Calculated properties

[r²SCAN+rVV10] SrSn₂As₂ (space group R-3m, No. 166): solar-weighted absorptance of an optically thick sample = 53 %, fraction of daylight transmitted by a 10-nm-thick film = 24 %, width of the hyperbolic region = 0.00 eV, average interband dielectric loss factor ε″ over the 800–2500 nm band = 9.3
[r²SCAN + SOC] Na2AgScCl6 (space group R3): valence-band spin splitting Δ_v = 5 meV, linear spin-splitting coefficient for holes = 0.09 eV Å, CB spin splitting = 0.00 meV
[r²SCAN+rVV10] LaAgMgTe₃ (space group P2₁/m, No. 11): Ag 4d orbital occupancy per atom = 9.9, centroid of the occupied Ag 4d PDOS (E_VBM = 0) = -4.47 eV, La 5d orbital occupancy per atom = 1.9, La 4f orbital occupancy per atom = 0.2, centroid of the occupied La 4f PDOS (E_VBM = 0) = -1.44 eV, Te 5s orbital occupancy per atom = 1.8
[r²SCAN] naumannite (Ag₂Se): C11 = 84.1 GPa, C12 = 62.4 GPa, C13 = 60.1 GPa, C22 = 97.3 GPa, C23 = 55.9 GPa, C33 = 66.2 GPa
[r²SCAN] La₂ScPt₃Al₄ (space group P-4m2, No. 115): Re(ε) at 633 nm = -5.2, imaginary relative permittivity (2nk) at 633 nm = 16
[r²SCAN] Zn₆InGa₂ (space group P4/mmm, No. 123): G = 15.2 GPa, Young's modulus = 42.5 GPa, Poisson ratio = 0.40, ρ = 7.11 g/cm³, inverse volume compressibility = 68.9 GPa, universal anisotropy index A^U = 3.0
[r²SCAN+rVV10] Ba₂HOBr (space group P3m1, No. 156): energy spacing of the two uppermost valence bands = 0.03 eV
[r²SCAN] V2CrFe (space group P4/mmm): vanadium site moment = -1.43 μB, chromium site moment = 1.74 μB, iron site moment = 2.20 μB
[r²SCAN] Sc₂W₃Ge₄ (space group P2₁/c, No. 14): resistivity × MFP, worst axis = 49.5 ×10⁻¹⁶ Ω m²
[r²SCAN+rVV10] C₁₂H₂₄N₂O₆S₂V (space group P1, No. 1): n-type DOS effective mass = 17 m₀, conduction band effective density of states N_c at 300 K = 1.8e+21 cm⁻³, ΔE to next CB (same spin) = 0.20 eV, opposite-spin CB edge relative to the overall CB minimum = 0.44 eV, hole DOS mass m_dh = 16 m₀, effective DOS N_v (T = 300 K) = 1.6e+21 cm⁻³
[r²SCAN] BaPdPtAs₂ (space group I4/mmm, No. 139): width of the hyperbolic region = 0.00 eV, average interband dielectric loss factor ε″ over the 800–2500 nm band = 22
[r²SCAN] SrHBr (space group P4/nmm, No. 129): n-type DOS effective mass = 0.55 m₀, conduction band effective density of states N_c at 300 K = 1e+19 cm⁻³, energy difference between the first and second conduction bands = 0.62 eV, m_h = 0.95 m₀, hole DOS mass m_dh = 1.1 m₀, effective DOS N_v (T = 300 K) = 3e+19 cm⁻³